First-principles data

At the r2SCAN-D4//PBE0-D3(BJ) level, the gas-phase reaction RhCp(CO)(py) → RhCp(py) + CO (py: pyridine) (remark: not checked against measurements) shows a bond dissociation enthalpy at 298 K of 164.3 kJ/mol.
At the ωB97M(2)//PBE0-D3(BJ) level, the gas-phase reaction AlMe2(NHEt) → AlMe2 + NHEt (remark: not checked against measurements) shows a bond dissociation enthalpy at 298 K of 432.0 kJ/mol.
At the r2SCAN-D4//PBE0-D3(BJ) level, the gas-phase reaction SiMe3(GeH3) → SiMe3 + GeH3 shows a bond dissociation enthalpy at 298 K of 295.9 kJ/mol.
According to ωB97M(2)//PBE0-D3(BJ), the gas-phase reaction FeCp(SiH3)(CO)2 → FeCp(SiH3)(CO) + CO (remark: this method missed its lab check; far from the other functionals; a ground state's spin is unsure) has a bond dissociation enthalpy at 298 K of 352.9 kJ/mol.
According to CCSD(T)//PBE0-D3(BJ), the gas-phase reaction ZnCl(OiPr) → Zn(OiPr) + Cl has a bond dissociation enthalpy at 298 K of 440.0 kJ/mol.
At the ωB97M-V//PBE0-D3(BJ) level, the gas-phase reaction Mn(dmamp)2 → Mn(dmamp) + dmamp (dmamp: 1-dimethylamino-2-methyl-2-propoxo) (remark: not checked against measurements; the functionals disagree widely) shows a bond dissociation enthalpy at 298 K of 442.4 kJ/mol, a Gibbs energy of reaction at 298 K and 1 bar of 375 kJ/mol, a Gibbs energy of reaction at 500 K and 1 bar of 327 kJ/mol and a Gibbs energy of reaction at 700 K and 1 bar of 279 kJ/mol.
At the ωB97M-V//PBE0-D3(BJ) level, the gas-phase reaction GaCl3(OMe2) → GaCl3 + Me2O (remark: this method missed its lab check) shows a bond dissociation enthalpy at 298 K of 102.8 kJ/mol, a Gibbs energy of reaction at 298 K and 1 bar of 58 kJ/mol, a Gibbs energy of reaction at 500 K and 1 bar of 26 kJ/mol and a Gibbs energy of reaction at 700 K and 1 bar of -5 kJ/mol.
According to CCSD(T)//PBE0-D3(BJ), the gas-phase reaction Si(nPr)(OMe)3 → Si(OMe)3 + nPr has a bond dissociation enthalpy at 298 K of 392.6 kJ/mol.